compound & space group & theory & remark & result \\
\hline
cubic Mn$_{2}$CoSn intermetallic & F$\bar{4}$3m & HSE & - & mean density of states in a window of roughly ±0.2 eV centred on E$_{F}$ 0.340 states/eV per atom; spin polarisation in the vicinity of the Fermi level -24.71 %; maximum atom-resolved spin moment 4.040 μB \\
rhombohedral beryllium cadmium zinc telluride (BeCd$_{2}$ZnTe$_{4}$) & R3m & HSE & - & calculated smallest valence-to-conduction band gap at the same k-point 1.893 eV \\
trigonal PbCdSSe & P3m1 & MVS & doubtful & average electron effective mass 0.29 mₑ \\
tetragonal TaRu$_{3}$ intermetallic & I4/mmm & r²SCAN & - & intrinsic resistivity at 300 K 18.5 μΩ·cm \\